Computed values

* monoclinic HfO2 (P21/c) with uncompensated O vacancies on 4.69% of O sites, stress-free, Hf32O61 cell: r2SCAN+rVV10 density 10.202 g/cm³, effective polar phonon frequency 353 cm-1
* polar orthorhombic (Pca21) Hf0.5Zr0.5O2 with Ti on 6.25% of the cation sites, (111) film at 0% biaxial strain, one quasi-random Hf15Zr15Ti2O64 cell: r2SCAN+rVV10 density 8.074 g/cm³, effective polar phonon frequency 298 cm-1
* ruthenium aluminide (Pm-3m), Cl randomly substituted for Ru, 11.8 per 100 lattice sites, or 24% of the Ru sites: PBEsol (remark: the lattice partly rebuilt itself on relaxing) density 6.59 g/cm³, volume change from the perfect crystal with as many sites (uncertain by 0.5 points or more) 7.5 %
* t-phase HfO2 (space group P42/nmc) with 3.12 cation% Al and 3.12 cation% V, stress-free, one quasi-random Hf30AlVO64 cell: r2SCAN+rVV10 (remark: the tetragonal cell is distorted, and is tetragonal only on average) density 10.174 g/cm³, effective polar phonon frequency 204 cm-1
* polar orthorhombic (Pca21) Hf0.5Zr0.5O2 with La on 6.25% of the cation sites and compensating vacancies on 1.56% of the O sites, (001) film at +2% biaxial strain, one quasi-random Hf15Zr15La2O63 cell: r2SCAN+rVV10 density 7.873 g/cm³, effective polar phonon frequency 274 cm-1
* zirconium disilicide (Cmcm), Zr randomly substituted for Si, 2.9 per 100 lattice sites, or 4% of the Si sites: PBEsol (remark: many defects may have changed form on relaxing) density 5.09 g/cm³, volume change from the perfect crystal with as many sites (uncertain by 0.5 points or more) 1.9 %
* Sr-doped m-ZrO2 (P21/c), 6.25 cat% Sr, with 3.12% compensating O vacancies, clamped to the polar phase's (111) plane at +2% biaxial strain, in its own lowest orientation, one quasi-random Zr30Sr2O62 cell: r2SCAN+rVV10 density 5.855 g/cm³, effective polar phonon frequency 329 cm-1
* ZrO2 (polar orthorhombic Pca2₁) doped with Gd on 6.25% of the cation sublattice and charge-balanced by vacancies on 1.56% of O sites, (111) film at +1% biaxial strain, one quasi-random Zr30Gd2O63 cell: r2SCAN+rVV10 density 6.050 g/cm³, effective polar phonon frequency 276 cm-1
* tetragonal (P42/nmc) Hf0.25Zr0.75O2 with uncompensated O vacancies on 3.12% of the O sites, stress-free, one quasi-random Zr24Hf8O62 cell: r2SCAN+rVV10 density 7.185 g/cm³, effective polar phonon frequency 198 cm-1
* solid Y2(C5H4Me)4(OiPr)2, molecular crystal, space group P21/c, 2 formula units per primitive cell: rev-vdW-DF2 density 1.435 g/cm³, lattice constant along the unique axis 12.164 Å
* yttrium monosilicide (Cmcm), randomly distributed Si vacancies, 6.2 per 100 lattice sites, or 12% of the Si sites: PBEsol density 4.49 g/cm³, volume change from the perfect crystal with as many sites (uncertain by 0.5 points or more) -0.3 %
* ZrO2 (polar orthorhombic Pca2₁) doped with In on 6.25% of the cation sublattice and charge-balanced by vacancies on 1.56% of O sites, (111) film at 0% biaxial strain, one quasi-random Zr30In2O63 cell: r2SCAN+rVV10 density 6.053 g/cm³, effective polar phonon frequency 302 cm-1